Calculated properties

## amorphous ternary oxide containing gallium and zinc in a mole ratio of 1 to 2, Ga atom (with a share of the trapped electrons; neighbours O at 1.98, 1.98 and 2.12 Å; nearest metal Ga at 3.11 Å; 2.49 Å from the defect) at interstitial H (charge -1; as a hydroxyl; nearest metals Zn at 2.5 Å, Ga at 2.5 Å, Zn at 2.6 Å, Ga at 2.7 Å and Zn at 2.8 Å)
LAK on r2SCAN geometries results
remark: such values missed their lab check; a learned potential made the glass; it may ionize in a larger cell; metals trap two of the electrons, and in HSE06 such forms are almost never as stable as charge +1; the sign means little, as η is near 1
⁷¹Ga quadrupolar coupling constant C_Q: -20.7 MHz
asymmetry parameter of the nuclear quadrupole interaction: 0.98

## the gas-phase dissociation NiH(iPr-amd)⁻ → NiH⁻ + iPr-amd, iPr-amd: N,N'-diisopropylacetamidinato
ωB97M-V//ωB97X-D3(BJ) results
remark: not checked against measurements; a ground state's spin is unsure
ΔE of dissociation at 0 K: 3.71 eV

## reaction Ir(MeCp)(chd)* → Ir(MeCp)* + chd* on Ir(211) precovered with 1.6 (MeCp) per nm², 1.82 nm² cell, chd: 1,3-cyclohexadiene
harmonic transition-state theory on r2SCAN+rVV10//rev-vdW-DF2 results
remark: the same calculation in rev-vdW-DF2 missed its lab check on clean surfaces' barriers; may be too fast, as any rise to the separated fragments isn't counted
log10(reaction probability per collision from the gas) at 300 °C, site blocking by the layer ignored: 0.0

## 4H-SiC, Mg at the Si position adjacent to P at the C position (MgSi–PC), 4H polytype, charge +1, spin 1, on the quasi-cubic site of C and the quasi-cubic site of Si, about Cs symmetry, nucleus: Si with 4 C at 1.85 to 1.88 Å, 1.85 Å from the atom with the most spin, mean of 2 alike, the lower in isotropic coupling's size of 2 such
PBEsol on HSE06 geometries results
remark: the isotropic part lacks core polarization
²⁹Si isotropic hyperfine coupling constant: 9.17 MHz
b(²⁹Si) (A∥ = a + 2b): -0.16 MHz

## amorphous In-Ga-Zn-O (In:Ga:Zn = 1:2:1), Zn atom (bonded to 5 O; 2.76 Å from the defect) at interstitial H (charge -1; as a hydroxyl; nearest metals In at 2.5 Å, Zn at 2.6 Å, In at 2.7 Å, In at 2.7 Å and Zn at 2.8 Å)
r2SCAN results
remark: not checked against measurements; a learned potential made the glass; it may ionize in a larger cell; metals trap two of the electrons, and in HSE06 such forms are almost never as stable as charge +1; includes a lasting rearrangement of the glass; without the cell's charged background, about 0.2 eV higher per unit of positive charge; with the core hole its sign may differ
Zn 1s binding energy shift without final-state effects, relative to the Zn average in the defect-free film: -0.24 eV
Zn 1s binding energy shift in the initial-state approximation, relative to the same atom without the defect: 0.48 eV

## near-interface H interstitial in Si₄O₅N₂/Si(001), d = 0.0 Å from interface 1 into a-Si₄O₅N₂, bonding: 1 Si (q = +1), 1 Si (q = -1)
HSE06 results
remark: one site in one model; includes a wider rearrangement of the stack; its rebonding leaves an atom further out short of a bond; this method missed its lab check; includes rebonding
vertical charge transition level above the Si VBM (charge 0 → +1): -0.03 eV
lattice relaxation energy following the vertical 0 → +1 transition: 0.46 eV
configuration-coordinate difference ΔQ between the +1 and 0 charge states: 4.8 amu^½ Å

## N_O near the a-Al₂O₃/a-In₃GaZn₂O₈ interface, 2.4 Å into the amorphous In3GaZn2O8 from interface 1, at a site bonded to 2 Ga + 1 Zn, Fermi level at the VBM of amorphous In3GaZn2O8, against N2 molecules and O2 molecules
r2SCAN results
remark: one site in one model; includes a wider rearrangement of the stack; not checked against measurements
E_form(q = +4): 0.89 eV
E_form(q = +2): 2.81 eV

## thermal ALD of ZrSi2 on Si-terminated ZrSi2(021) (axes c < a < b) from Zr(CH3)2Cp2, then Si2Cl6, then H2, doses: 10 Pa for 2 s then 100 Pa for 10 s then 100 Pa for 10 s, with 5 s purges
a mean-field microkinetic model on optB88-vdW//rev-vdW-DF2 (worse than guessing on published processes) results
remark: this model missed its lab check; the model has no sink for the precursor's carbon, so any that stays limits growth; no growth of ZrSi2, with solid SiC favoured; that may be false, as this functional puts deposition too far uphill
net GPC (Si, 100 °C): 0.0074 atoms/nm²
net GPC (Zr, 100 °C): 0.00 atoms/nm²
net GPC (Si, 400 °C): 0.012 atoms/nm²
net GPC (Zr, 400 °C): 0.0060 atoms/nm²

## clean Ge(100)-p(2×2) with buckled dimers, band of the C-H stretch of CH3 bonded to N (the 3rd highest in wavenumber of 3 such; one mode per cell) at the reacting site after the step Hf(NMe2)4 → Hf(NMe2)3* + NMe2*, cell area 1.3 nm²
r2SCAN+rVV10 results
remark: the product may have lower forms
⟨d⟩ of the stretching bonds: 1.108 Å
longitudinal Cartesian force constant between the bonded atoms: 25.1 eV/Å²

## unsupported ultrathin film of rutile-phase GeO₂ (P42/mnm) consisting of 6 cation planes parallel to (101), 2×1 slab, coverage of 2 HF per 46 Å² on each face
r2SCAN+rVV10 results
remark: not checked against measurements
cation layer 1–2 spacing change vs. bulk (layer 1 at surface, avg. of both sides): -0.9 %
cation layer 2–3 spacing change vs. bulk (layer 1 at surface, avg. of both sides): 0.3 %
cation layer 3–4 spacing change vs. bulk (layer 1 at surface, avg. of both sides): -0.2 %

## amorphous In-Ga-Zn-O (In:Ga:Zn = 3:1:1), O atom (bonded to 3 In at 2.09 to 2.15 Å), pristine, quenched model 5
r2SCAN with semicore states results
remark: such values missed their lab check; a learned potential made the glass
¹⁷O quadrupole coupling C_Q (eQV_zz/h): 4.72 MHz

## zinc-blende GaP in F4̄3m, #216, Sn at the P position (SnP), charge +1, spin 1, about C3v symmetry, nucleus: Ga with 3 P at 2.35 Å and 1 Sn at 2.53 Å, 2.53 Å from the atom with the most spin
r2SCAN on HSE06 geometries results
remark: the ground state is unsure
Voronoi atomic spin population ρ: -0.004 electrons

## hexagonal GaN, Fe at the Ga position adjacent to Sn at the Ga position (FeGa–SnGa), charge 0, spin 2, about Cs symmetry, nucleus: Ga with 4 N at 1.92 to 1.96 Å, 3.08 Å from the atom with the most spin, mean of 2 alike
r2SCAN on HSE06 geometries results
remark: the isotropic part lacks core polarization; in a test radical the isotropic part was over 25% off the all-electron value
⁶⁹Ga isotropic hyperfine coupling: 7.96 MHz
b(⁶⁹Ga) (axial hf term, A∥ = a + 2b): 0.72 MHz

## one S atom on suspended monolayer hexagonal BN with a single B vacancy, its 3 rim atoms substituted with O
r2SCAN+rVV10 results
remark: r2SCAN+rVV10 missed the one such barrier measured; bonds of the sheet break open
transition-state energy for permeation relative to the free atom: 1.75 eV
transition-state energy for passing through, relative to an adatom on the pristine sheet: 2.49 eV

## the aqueous cleavage of the Si-O bond of Si(CF3)(OH)2-OSiH3 (a cluster model of a low-k film or a silane's monolayer) by water (helped by H3PO4), 3 further explicit waters, etchant at 1 mol/L, associative path
LC-ωPBE-D3(BJ)/SMD//B3LYP-D4 results
remark: this method missed its lab check; the change with temperature is unreliable
log10 of the per-bond transition state theory rate in s⁻¹ at 80 °C in 1 M etchant: 3.0
log10 of the per-bond transition state theory rate in s⁻¹ at 160 °C in 1 M etchant: 2.5

## cubic ordered AlSb₀.₁₂₅As₀.₈₇₅ in F4̄3m, #216, vanadium at the Al position, ordered alloy, 16e, local environment 3As+1Sb, average bond 2.49 Å
HSE06 results
remark: this method missed its lab check on levels
zero-phonon line (ZPL) for hole capture at q = -1: 1.48 eV
lattice relaxation energy for hole capture by the -1 charge state: 0.19 eV
average phonon energy for hole capture in charge state -1: 30 meV
Huang–Rhys factor (lower bound) for hole capture in the -1 charge state: 6.4
classical barrier for nonradiative hole capture in charge state -1: 2.18 eV
peak photon energy emitted if hole capture by the -1 charge state is radiative: 1.29 eV

## RuAl in Pm-3m, Zr on Ru's site
r2SCAN results
q_Bader(Zr): 1.31 e
magnetic moment on the Zr atom: 0 μB
defect relaxation volume: 10.8 Å^3
shortest zirconium-aluminum distance: 2.80 Å
shortest zirconium-ruthenium distance: 2.86 Å

## amorphous ternary oxide containing gallium and zinc in a mole ratio of 1 to 1, O atom (bonded to 2 Ga and 1 Zn at 1.83 to 1.98 Å), pristine, quenched model 5
r2SCAN with semicore states results
remark: such values missed their lab check; a learned potential made the glass
¹⁷O quadrupole coupling C_Q (eQV_zz/h): 5.34 MHz

## amorphous In-Zn oxide (In:Zn = 1:3), Zn atom (bonded to 4 O; 2.58 Å from the defect) at interstitial H (charge -1; as H on metal; nearest metals In at 1.8 Å, Zn at 2.5 Å, Zn at 2.6 Å, Zn at 2.7 Å and Zn at 3.2 Å)
r2SCAN results
remark: such values missed their lab check; a learned potential made the glass; usually not the lowest form at this charge; the sign means little, as η is near 1
nuclear quadrupole coupling constant C_Q of ⁶⁷Zn: -14.3 MHz
asymmetry parameter of the nuclear quadrupole interaction: 0.98

## fluorinated monoclinic HfO₂(001) surface with 7.6 bridging F atoms per nm², surface Hf atom (bonded to 5 O and 2 F, and to O of the adsorbate; 1.3 Å below the adsorbate-free surface's top heavy atom) beside intact adsorbed H2O2, surface coverage 0.95 nm⁻²
HSE06 ΔSCF on r2SCAN+rVV10 geometries results
remark: its lab check passed, but had no case like this; one of several forms of this termination; the surface is metastable, as it has a lower form; its calibration, in a metal, may not carry over; less sure for a transition metal in a compound
Hf 4f7/2 BE (vs. E_vac of the adsorbate-free surface, one-point calibration to experiment): 23.14 eV

## Al(C₂H₅)₃/CoAl(110) adsorption system (Al/Co-terminated, 4.4 C₂H₅/nm² preadsorbed), surface cell area 0.91 nm²
RPBE//rev-vdW-DF2 results
remark: the same calculation in rev-vdW-DF2 missed its lab check on clean surfaces; an adsorbed state may be short-lived; it may split as it lands; it binds differently on the clean surface
weakening of adsorption relative to the clean surface (positive if weaker): 0.73 eV

## initially bare Au(100), after adsorbing 17.8 H per nm², reaction H(g) → H(surface), 1.34 nm² cell
RPBE//r2SCAN+rVV10 results
remark: r2SCAN+rVV10 missed its lab check; a rebuilt layer, which a real surface needn't reach
avg. reaction energy, zero to current coverage: -1.94 eV

## sinoite (Si₂N₂O), F at the O position adjacent to F at the O position (FO–FO), charge -1, spin 1/2, about Cs symmetry, nucleus: F with 2 Si at 1.89 to 1.92 Å, part of the defect, 1.89 Å from the atom with the most spin
PBEsol on HSE06 geometries results
remark: this charge is never the stable one
Voronoi atomic spin population ρ: 0.089 electrons

## low quartz SiO₂(0001) with 9.7 F per square nanometre, etch step (*O)SiF3 + Cl(g) → *O• + SiClF3(g) (Cl• breaking the last Si-O back bond, from the Si side; once the site has reacted with 1 HF), 1.44 nm² surface cell
transition-state theory on HSE06-D3(BJ)//r2SCAN+rVV10 with a CCSD(T) cluster correction results
remark: this method missed its lab check on barriers; semilocal DFT tends to lower or remove radicals' barriers; without the halogen atom's spin-orbit coupling
base-10 logarithm of the forward rate per unoccupied site in s⁻¹, from the gas at 1 Torr, 25 °C: -28.0
base-10 logarithm of the forward rate per unoccupied site in s⁻¹, from the gas at 1 Torr, 250 °C: -14.2
base-10 logarithm of the forward rate per unoccupied site in s⁻¹, from the gas at 1 Torr, 600 °C: -6.8

## lanthanum- and hydrogen-doped tetragonal ZrO₂ (space group P42/nmc) with La on 3.12% of the cation sites and H on 1.56% of the anion sites, zero pressure, one Zr₃₁LaO₆₃H SQS
HSE06 results
remark: not checked against measurements
calculated bandgap (counting any defect levels): 5.44 eV

## amorphous In-Ga oxide (In:Ga = 1:5), O atom (bonded to 1 In and 2 Ga; 3.22 Å from the defect) at interstitial H (charge +1; as a hydroxyl; nearest metals Ga at 2.4 Å, Ga at 2.5 Å, Ga at 2.6 Å, In at 2.8 Å and Ga at 2.8 Å)
HSE06 on r2SCAN geometries results
remark: such values missed their lab check; a learned potential made the glass
¹⁷O quadrupole coupling C_Q (eQV_zz/h): 5.37 MHz

## hydrogen-passivated Si₀.₅Ge₀.₅(100)-2×1 surface with a single H bonded to every dimer atom, etch step (*Ge)2(*GeH)Si(OH) + H2O(g) → (*Ge)2Si(OH)2 + *GeH2 (H2O breaking the Si-Ge dimer bond), central Si with r(Si–O) = 1.66 Å and r(Si–Ge) = 2.39, 2.39, 2.46 Å before reaction, scissile bond 2.46 Å, A_cell = 1.22 nm²
r2SCAN+rVV10 results
remark: not checked against measurements; one random arrangement of the alloy
pre-reaction adsorption energy (negative = favorable): -0.53 eV

## HfSiO4 in I41/amd, B on Si's site next to P on Si's site, charge 0, Cs symmetry, local vibrational mode: the 3rd highest of 6, in a phonon gap
RPBE at r2SCAN's lattice results
remark: its lab check passed, but had no case like this
harmonic frequency ω: 829 cm-1

## Mg at the symmetric (202̄1)[12̄10] tilt GB in Ru (hcp), replacing Ru, 1.39 solute atoms per nm²
r2SCAN results
shortest magnesium-ruthenium distance: 2.72 Å
net Bader charge of the Mg solute atom: 1.59 e
solute-induced expansion normal to the boundary (relative to the clean boundary): 0.03 Å

## interstitial N at the Σ9 (221)[11̄0] STGB in NiAl (CsCl type), areal solute density 1/0.74 nm⁻²
PBEsol results
remark: not checked against measurements; on the faces it's nearly two separate defects; the cut leaves faces that lie above the crystal's plain ones
ΔW_sep per solute atom (Rice-Wang), solute at the most stable site of either fracture surface, negative for embrittlement: -0.91 eV

## the product complex of the gas-phase ligand exchange Nb((CH3)3CN)(N(CH3)2)3 + SiH2I2 → Nb((CH3)3CN)(N(CH3)2)2I + SiH2IN(CH3)2, singlet
PW6B95-D3(BJ)//ωB97X-D3(BJ) results
remark: not checked against measurements
ΔH(298 K) relative to separated reactants: -162.1 kJ mol⁻¹

## amorphous In-Ga-Zn-O (In:Ga:Zn = 2:1:2), Zn atom (bonded to 4 O; 2.36 Å from the defect) at an O vacancy holding two H (charge 0; as two H on metals; the missing O was bonded to 3 In and 1 Zn; nearest metals In at 2.0 Å, Zn at 2.1 Å, In at 2.2 Å, In at 2.3 Å and Zn at 3.6 Å)
HSE06 on r2SCAN geometries results
remark: such values missed their lab check; a learned potential made the glass
nuclear quadrupole coupling constant C_Q of ⁶⁷Zn: -23.5 MHz